{"formula": "zinc-blende cadmium(II) telluride", "case": "ε_biax = -3% in the (001) plane", "xc": "GW (G0W0 from LDA)", "calculated smallest direct gap [eV]": 1.365, "expt.": "unstrained CdTe (F-43m): band gap = 1.5 eV (bulk)"}
{"formula": "Sb₂TiScO₆", "sg": "Pmm2, No. 25", "xc": "PBEsol", "calculated E_gap [eV]": 0.00}
{"formula": "monoclinic InGaO₃", "sg": "C2/m, No. 12", "case": "ε_biax = +3% in the (010) plane", "xc": "PET-OMat-S (machine-learned potential)", "strain energy [meV per atom]": 17.04, "mean in-plane stress (negative in compression) [GPa]": 6.866}
{"formula": "Mg3ZnO4", "sg": "P4/mmm", "case": "-4.5% uniaxial strain along [001]", "xc": "LDA", "strain energy [meV per atom]": 18.63, "uniaxial stress (+ tensile, − compressive) [GPa]": -15.19}
{"formula": "TiBiRu₂O₆", "sg": "R3, No. 146", "case": "+3% (112̄0) biaxial strain, out-of-plane dimension fixed", "xc": "PBEsol", "calculated E_gap [eV]": 0.00}
{"formula": "MnCoPtNi", "sg": "Pmm2, No. 25", "xc": "PBEsol", "remark": "doubtful", "density of states N(E) averaged over approximately EF ± 0.2 eV [states/eV per atom]": 1.425, "average electron speed at the Fermi level [10⁵ m/s]": 2.208, "spin polarization P close to the Fermi level [%]": 0.25, "largest local magnetic moment (spin contribution) [Bohr magnetons]": 2.997}
{"formula": "Zr₃Si₃N₈", "sg": "R3, No. 146", "case": "under uniaxial strain of +0.5% in the [0001] direction", "xc": "PBE", "average electron effective mass [mₑ]": 0.96}
{"formula": "CaTi₂SnO₆", "sg": "Fm3̄m, No. 225", "xc": "SevenNet-0 (machine-learned potential)", "V/N [Å³/atom]": 12.1}